Calculated properties

| Formula | Space group | Method | Remark | Maximum local spin moment [μ_B] |
|---|---|---|---|---|
| BaFeRhO6 | P312 | r2SCAN-L | doubtful | 2.055 |